Formula	Space group	System	Functional	Remark	Result
*Ni(C2H4)Cl → *NiCl + *C2H4 on the Al-terminated (10-11) facet of Ni2Al3	-	-	rev-vdW-DF2	this method missed its lab check; a bond is so stretched that an adsorbate may be little more than its pieces; the barrier may be too low, as DFT didn't follow the whole path	activation energy from the adsorbed reactant 0.69 eV
non-crystalline In–Ga–Zn oxide with [In]:[Ga]:[Zn] = 4:1:1	-	In atom (bonded to 4 O; to 5 O without the defect; 2.51 Å from the defect) at an O vacancy holding one H (charge +1; as H on metal; the missing O was bonded to 4 In; nearest metals In at 2.1 Å, In at 2.3 Å, In at 2.5 Å, In at 2.6 Å and Ga at 3.3 Å)	r2SCAN	not checked against measurements; a learned potential made the glass; without the cell's charged background, about 0.2 eV higher per unit of positive charge; with the core hole its sign may differ	In 1s BE shift (initial state only) vs. mean In BE of the defect-free film 0.71 eV; ΔEB(In 1s, initial state) with respect to the same site in the defect-free cell 0.46 eV
reaction Sc(Me-amd)Cp2* → Sc(cyclo[CCHCHCHCH])(Me-amd)(Cp)* + H* on Al/Sc-terminated Al3Sc(111) precovered with 2.0 Me-amd per nm²	-	2.03 nm² cell, Me-amd: N,N'-dimethylacetamidinate	harmonic transition-state theory on r2SCAN+rVV10//rev-vdW-DF2	the same calculation in rev-vdW-DF2 missed its lab check on clean surfaces' barriers; may be too fast, as any rise to the separated fragments isn't counted	log10 of the rate constant of the forward reaction in s⁻¹ at 200 °C -1.8; log10 of the rate constant of the forward reaction in s⁻¹ at 300 °C 0.6; log10 of the rate constant of the forward reaction in s⁻¹ at 400 °C 2.3; log10 γ (reaction probability per gas-phase collision with the surface, no blocking by the layer, 300 °C) -10.6
amorphous Ga-Zn-O with Ga:Zn = 5:1	-	Ga atom (neighbours O at 1.88, 1.95, 2.03 and 2.11 Å; H at 1.55 Å; nearest metal Ga at 3.03 Å; 1.55 Å from the defect) at interstitial H (charge -1; as H on metal; nearest metals Ga at 1.6 Å, Ga at 2.7 Å, Ga at 3.2 Å, Ga at 3.2 Å and Zn at 3.4 Å)	HSE06 ΔSCF on r2SCAN geometries	not checked against measurements; a learned potential made the glass; usually not the lowest form at this charge; includes a lasting rearrangement of the glass; without the cell's charged background, about 0.2 eV higher per unit of positive charge	Ga 2p core-level binding energy shift relative to the Ga average in the defect-free film -0.66 eV
OH/H-terminated Si(100)-(2×1) (one of each per dimer, all OH on the same side of the dimer row)	-	S atom (in Cl2S, which has no bond to the surface; bonded to 2 Cl) of reacted SOCl2 (split into Cl2S (with no bond to the surface) and O (on Si)), surface concentration Γ = 0.85 nm⁻²	r2SCAN on r2SCAN+rVV10 geometries	the surface is metastable, as it has a lower form; other products may be lower	ground-state Bader charge of S 0.47 e
bare (111) surface of cubic bixbyite In2O3	-	surface In atom (bonded to 4 O, and to F of the adsorbate; 1.0 Å below the adsorbate-free surface's top heavy atom) beside reacted F2 (split into 2 × F (on In)), surface concentration Γ = 0.56 nm⁻²	r2SCAN ΔSCF on r2SCAN+rVV10 geometries	its lab check passed, but had no case like this; its calibration, in a metal, may not carry over; other products may be lower	In 3d5/2 BE (vs. E_vac of the adsorbate-free surface, one-point calibration to experiment) 450.23 eV
the aqueous oxidation of the Si-H bond of SiH2(CH3)-H (a cluster model of hydrogen-rich SiC or SiCO) by HO2⁻	-	3 further explicit waters, etchant at 1 mol/L, multistep oxidation	r2SCAN-D4/SMD//B3LYP-D4	this method missed its lab check; the change with temperature is unreliable	per-bond log10 TST rate (rate in s⁻¹) for 1 M etchant at T = 80 °C 5.0
gas-phase reaction SbH2Et → SbH3 + C2H4	-	-	ωB97M(2)//PBE0-D3(BJ)	not checked against measurements	one-step enthalpy of the transition state relative to the reactants at 298 K 257.8 kJ/mol
bare rutile SnO2(110)	-	ordered monolayer of the phosphonic acid C8H19O3P (R-PO(OH)2 → RPO3H* + H*, R = octyl, H* on a surface anion), 2.33 molecules per nm², 1 per cell	r2SCAN+rVV10 on rev-vdW-DF2 geometries	not checked against measurements; sensitive to the slab's thickness; protons moved, so the layer isn't quite the equation's product	energy change per molecule on reaction of the gas with the uncoated surface (negative if energy is released) -4.80 eV
GaP (gallium phosphide)	-	Mg–vacancy defect pair (Mg_Ga–v_P), charge +1, spin 1/2, about C3v symmetry, nucleus: P with 4 Ga at 2.36 to 2.37 Å, 5.78 Å from the atom with the most spin, mean of 3 alike	HSE06	this charge is never the stable one	N↑ − N↓ in the atom's Voronoi cell 0.007 electrons; p-projected spin magnetization within the atom's PAW sphere 0.004 electrons
the aqueous cleavage of the Ge-Ge bond of Ge(GeH3)(OH)2-GeH3 (a cluster model of germanium) by F⁻	-	1 further explicit water, etchant at 1 mol/L, associative path	LC-ωPBE-D3(BJ)/SMD//B3LYP-D4	this method missed its lab check; with so few waters the separated reactants lie too high, so the etchant seems too reactive	G_rel of the product complex (25 °C, reference: infinitely separated reactants) -0.8 kJ/mol
OH-terminated α-cristobalite SiO2(101) with 4.9 single Si-OH groups per nm²	-	band of the O-H stretch of weakly hydrogen-bonded OH bonded to Si (mixed with the O-H stretch of weakly hydrogen-bonded OH bonded to La and Si; one mode per cell) at the reacting site after the step La-O-H* + Hf(NMe2)4 → La-O-Hf(NMe2)3* + HNMe2 (earlier: LaCp3 binds at O-H and loses Cp as CpH, then H2O replaces the grafted group's Cp with OH, releasing CpH (twice)), 1.6 nm² surface cell	PBEsol	another conformer than in r2SCAN+rVV10; other bonds also changed, which the equation doesn't show; the product may have lower forms	average length of the bonds undergoing the stretching vibration 0.985 Å
amorphous Ga-Zn-O with Ga:Zn = 1:5	-	O atom (bonded to 4 Zn; 3.41 Å from the defect) at interstitial H (charge +1; as a hydroxyl; nearest metals Zn at 2.4 Å, Zn at 2.4 Å, Zn at 2.5 Å, Zn at 2.6 Å and Zn at 2.8 Å)	HSE06 on r2SCAN geometries	such values missed their lab check; a learned potential made the glass; includes a lasting rearrangement of the glass; the sign means little, as η is near 1	electric quadrupole coupling constant C_Q of the O-17 nucleus 2.06 MHz
RhSi (rhodium silicide)	Pnma, No. 62	substitutional Re on the Si site (Re_Si)	RPBE on r2SCAN geometries	not checked against measurements	dissolution energy of Re with elemental bulk Re and Si as reference states 4.00 eV
gaseous CF3OCF3	-	name: bis(trifluoromethyl) ether	G0W0@ωB97X-D3(BJ)//ωB97X-D3(BJ)	not checked against measurements	binding energy of occupied level 9 counted down from the HOMO, degenerate levels counted once 21.4 eV; binding energy of occupied level 10 counted down from the HOMO, degenerate levels counted once 22.0 eV; binding energy of occupied level 11 counted down from the HOMO, degenerate levels counted once 22.7 eV; binding energy of occupied level 12 counted down from the HOMO, degenerate levels counted once 24.0 eV; binding energy of occupied level 13 counted down from the HOMO, degenerate levels counted once 26.1 eV; binding energy of occupied level 14 counted down from the HOMO, degenerate levels counted once 34.7 eV
Si2Cl6 adsorbed on a silicon-terminated NbSi2(10-12) slab precovered with 7.8 chlorine atoms per nm²	-	supercell area of 1.53 nm²	rev-vdW-DF2	this method missed its lab check on clean surfaces; the surface itself rearranges; the layer rearranges into a lower form than its reference	Ead (negative = bound) -0.44 eV; weakening of adsorption relative to the clean surface (positive if weaker) 0.08 eV